First-principles data

GGA-PBE gives trigonal PbGe₇ (No. 156) (+3.6% uniaxial strain parallel to [1-100]) an average transverse strain of -0.752 %.